r²SCAN gives a (100)-oriented surface of RaLi2GeSe4 [#121] (7.0 Å film) a surface energy γ of 0.39 J/m2.

GGA-PBEsol gives a neutral W-on-Ta antisite (site 2 of 3) in Ta5W3 [P4/mmm] (32-atom cell, Ta-rich) a ΔEf of 0.09 eV.

HSE predicts that a (100)-oriented surface of ZnBeGe2As4 [#82] (13.8 Å film) has a calculated minimum direct band gap of 1.486 eV.

LAK gives Bi2AlZr3Hf3 [#189] an electronic DOS in a window of about ±0.4 eV centered on the Fermi energy of 0.340 states/eV per atom.

BEEF-vdW predicts that Pt5RuTi2 [#55] has an electronic DOS in a window of about ±0.4 eV centered on the Fermi energy of 0.551 states/eV per atom.

GGA-PBEsol predicts that a (110)-oriented surface of CdFrI3 [#12] (17.4 Å film) has a surface energy γ of 0.07 J/m2.

HSE gives a neutral missing Al atom (v_Al) (next to 8 Ru) in Al3Ru4B2 [#123] (36-atom cell, from the pure elements) (remark: doubtful: it includes the strain energy of another functional's geometry) a ΔEf of 4.41 eV.

r²SCAN gives a (001)-oriented surface of Rh4MgSe8 [#216] (5.2 Å film) a work function φ of 5.09 eV.

rVV10 gives a sheet of Na2UI6 [R-3] (1 layer) (remark: doubtful: the reference from which the result counts may be unsound) a cleaving energy of 0.20 J/m2.

r²SCAN+D3(BJ) predicts that a sheet of Zr2Pt3Se10 [C2/m] (1 layer) has a cleaving energy of 0.39 J/m2.

HSE predicts that the (110) surface of WRh3Al2 [P4/mmm] (12.1 Å film) has an electronic DOS in a window of about ±0.2 eV centered on the Fermi energy of 0.228 states/eV per atom.

AM05 gives SnCdAg2Se4 [#121] a calculated E_LUMO − E_HOMO of 0.000 eV.

vdW-DF3-opt1 predicts that a neutral Si-on-Ga antisite defect (Si_Ga) in Ga2V5Si [#69] (32-atom cell, from the pure elements) (remark: doubtful: it includes the strain energy of another functional's geometry) has a ΔEf of -1.03 eV.

PET-OMat-S (machine-learned potential) predicts that CaLa2Ag6 [P6/mmm] has a formation energy from the elements of -0.30 eV/atom.

GGA-PBEsol gives Cu8Rh [#139] an electronic DOS in a window of about ±0.4 eV centered on the Fermi energy of 0.485 states/eV per atom.

r²SCAN predicts that substitutional I on the Se site (I_Se) (next to 4 Cd) in ZnCd2S2Se [#146] (1 in 4) has an energy of substitution of 1.61 eV.

rVV10 predicts that Sn4VSe10 [#12] has a calculated bandgap energy of 0.00 eV.

MACE-MPA-0+D3(BJ) (machine-learned potential) gives a neutral Al-on-Ga antisite (site 2 of 5) in Ga5Al3Se4S4 [P3m1] (48-atom cell, from the pure elements) a ΔEf of -0.20 eV.

r²SCAN predicts that a (100)-oriented surface of CaSr2Ba3 [#65] (13.3 Å film) has a work function φ of 2.41 eV.

HSE gives substitutional Ti on the Zr site (Ti_Zr) (13-fold site) in Bi2RuZr6 [#157] (1 in 18) an electronic DOS in a window of about ±0.4 eV centered on the Fermi energy of 0.569 states/eV per atom.

r²SCAN predicts that NiFe7 [#139] has an electronic DOS in a window of about ±0.4 eV centered on the Fermi energy of 0.529 states/eV per atom, a DOS spin polarization near EF of -51.56 % and a maximum site-projected spin moment of 2.907 μB.

HSE gives a neutral missing Ga atom (v_Ga) (5-fold site) in Ga3ZnRh4La2 [#115] (30-atom cell, from the pure elements) (remark: doubtful: it includes the strain energy of another functional's geometry) a ΔEf of 2.58 eV.

rVV10 gives substitutional P on the S site (P_S) (4-fold site) in Sc3S4 [#2] (1 in 16) (remark: doubtful: it includes the strain energy of another functional's geometry) an energy of substitution of 1.79 eV.

r²SCAN gives a (110)-oriented surface of Ni4Pt4Co5 [#87] (13.0 Å film) a magnetic moment of 1.13 μB/atom.